First-principles data

tetragonal Gd2O2Te [I4/mmm, no. 139], absolute temperature 600 K
functional: r2SCAN
phonon frequency below which 50% of the heat is carried for a grain size of 100 nm: 107 cm-1
phonon frequency below which 90% of the heat is carried for a grain size of 100 nm: 421 cm-1

monoclinic Ba2Mn2As2O [C2/m, no. 12], absolute temperature 300 K
functional: r2SCAN
phonon frequency below which 50% of the heat is carried for a grain size of 100 nm: 58 cm-1
phonon frequency below which 90% of the heat is carried for a grain size of 100 nm: 119 cm-1

wurtz-stannite Cu2FeSiS4, absolute temperature 600 K
functional: r2SCAN
phonon frequency below which 50% of the heat is carried for a grain size of 100 nm: 48 cm-1
phonon frequency below which 90% of the heat is carried for a grain size of 100 nm: 84 cm-1

orthorhombic HoCrO3, absolute temperature 600 K
functional: r²SCAN+U
phonon frequency below which 50% of the heat is carried for a grain size of 100 nm: 73 cm-1
phonon frequency below which 90% of the heat is carried for a grain size of 100 nm: 305 cm-1

monoclinic magnesium mercury sulfide MgHgS2 [Cm, no. 8], absolute temperature 300 K
functional: r2SCAN
phonon frequency below which 50% of the heat is carried for a grain size of 100 nm: 98 cm-1
phonon frequency below which 90% of the heat is carried for a grain size of 100 nm: 161 cm-1

Ag2In2Te3Se [C2], at 300 K
functional: r²SCAN+rVV10
phonon frequency below which 50% of the heat is carried for a grain size of 100 nm: 29 cm-1
phonon frequency below which 90% of the heat is carried for a grain size of 100 nm: 79 cm-1

ZnSc2GeO6 [R3], at 600 K
functional: r2SCAN
phonon frequency below which 50% of the heat is carried for a grain size of 100 nm: 76 cm-1
phonon frequency below which 90% of the heat is carried for a grain size of 100 nm: 280 cm-1

CoRhAsO6 [P-31c], at 300 K
functional: r²SCAN+U
phonon frequency below which 50% of the heat is carried for a grain size of 100 nm: 113 cm-1
phonon frequency below which 90% of the heat is carried for a grain size of 100 nm: 232 cm-1